Q: What does r²SCAN give for BaSrY2S5 (space group Pbam)?
A: The calculated band gap is 1.9 eV.